LDA gives the (11-20) face of PbSiGe2 (R3m, no. 160) (8.5 Å thick film) (remark: doubtful) a work function of 4.73 eV.
PBE+D3(BJ) gives MoSSe (Cm, no. 8) a mean spacing of the layers of 6.178 Å.
PBE0 predicts that y-Y2Si2O7 has a calculated widest gap near the Fermi level of 7.814 eV and a calculated gap between filled and empty levels of 7.814 eV.
rev-vdW-DF2 gives the (11-20) face of ZnSnAsSb (R3m, no. 160) (4.3 Å thick film) an ionization potential of 4.95 eV.